First-principles data

Compound, Symmetry, System, Functional, Remark, Result
Zn3Mo2O9, P21/m, -, HSE06, -, theoretical E_g 4.50 eV
CdAlBiTe, Pmn21, -, HSE06, -, theoretical E_g 0.71 eV
Sc2CuSb4, P-4m2, -, r²SCAN, -, surface energy γ of the lowest-energy face in its most stable termination 0.48 J m-2; WF of the most easily formed facet in its most stable termination 4.96 eV
Fe₂Co₂Al₇, "R-3m, No. 166", -, r²SCAN, -, rigidity modulus 58 GPa; Young's modulus (Y) 148 GPa
ZnBeTe₂, "I-42d, No. 122", "V_{Te}× center, Te-rich", r2SCAN+rVV10, -, E_f 3.61 eV
Hf₄BN₂, "R-3m, No. 166", (10-14) surface plane, PBEsol, -, E_vac − E_F 3.64 eV
corundum-type Mg₄Ta₂O₉, "P-3c1, No. 165", -, r²SCAN, -, energy of the self-trapped electron level below the conduction band edge 1.88 eV; self-trapping energy E_ST for electrons 0.66 eV; Ta-centered electron polaron level depth 1.88 eV
Cd₁₁Zn₄PtTe₁₆, "I-42m, No. 121", -, HSEsol, -, enthalpy of formation -0.49 eV per atom
MgZnTe2, P-4m2, Si on Te's site, "the study of a defect (r2SCAN+rVV10, against HSE06's band edges)", -, mid-gap defect formation energy in the most favourable chemical-potential limit 2.49 eV
Sn₄P₂S, "R-3m, No. 166", (0001) surface plane, r2SCAN+rVV10, -, E_vac − E_F 4.04 eV
Cu2ZnSiTe2S2, C2, -, r2SCAN+rVV10, -, rigidity modulus 32 GPa; Young's modulus (Y) 84 GPa
Hf4SnN3, P63/mmc, -, r²SCAN, -, magnetic moment per atom 0.00 μ_B/atom
AgCd2GaS4, Pmn21, (110) surface, r²SCAN, "on (110), C next to Cd, H to Cd and S", CH₄ dissociation barrier relative to the adsorbed molecule at the r2SCAN level 2.01 eV; r2SCAN CH₄(g) dissociative chemisorption barrier 1.872 eV; r2SCAN TS energy for CH₄ dissociation relative to the gas-phase molecule and clean surface 1.87 eV
MgAl₂SiN₄, "I-42m, No. 121", -, DD-RSH-CAM, -, theoretical band gap energy E_g from DD-RSH-CAM 5.50 eV
Pd₆Ag₅Sb, "Immm, No. 71", -, r²SCAN, -, enthalpy of formation -0.19 eV per atom
Ta4Nb3Pt, P4/mmm, "(110) surface, slab: large", RPBE, -, OH adsorption energy (RPBE) -1.65 eV